DFT results

## wurtzite zinc telluride (space group P6₃mc)
r2SCAN results
density: 5.61 g/cm³
energy above competing phases: 6 meV/atom
cohesive energy: 2.43 eV/atom
expt.: ZnTe (F-43m): cohesive energy 109 kcal/mol; ZnTe (sphalerite, F-43m): density 5.668 g/cm³

## lead cyanamide (space group C2/m)
r²SCAN+rVV10 results
density: 6.38 g/cm³
energy above competing phases: 67 meV/atom
cohesive energy: 5.06 eV/atom
expt.: PbCN2 (Pnma): density 6.6 g/cm³ (293 K)

## Cs₂AlH₅ (space group I4mm)
r2SCAN results
density: 3.03 g/cm³
energy above competing phases: 13 meV/atom
cohesive energy: 2.39 eV/atom

## indium(I) tetrafluoroborate (space group Pbcn)
r²SCAN+rVV10 results
density: 3.66 g/cm³
cohesive energy: 4.81 eV/atom

## AgAuBr4 (space group I4/mcm)
r²SCAN+rVV10 results
density: 6.41 g/cm³
energy above competing phases: 61 meV/atom
cohesive energy: 2.38 eV/atom

## CdI2-type iridium ditelluride
r²SCAN+rVV10 results
density: 10.17 g/cm³
energy above competing phases: 37 meV/atom
cohesive energy: 4.51 eV/atom
states at Fermi level: 0.57 per eV per atom
expt.: density 10.3 g/cm³ (X-ray density)

## Ti₂Ag₂Al (space group I4/mmm)
r2SCAN results
density: 6.72 g/cm³
energy above competing phases: 41 meV/atom
cohesive energy: 3.91 eV/atom
states at Fermi level: 0.63 per eV per atom

## Na₁₁Ni₄Ga₂Al (space group P4̄m2)
r²SCAN+rVV10 results
density: 2.20 g/cm³
energy above competing phases: 73 meV/atom
cohesive energy: 2.44 eV/atom
states at Fermi level: 0.50 per eV per atom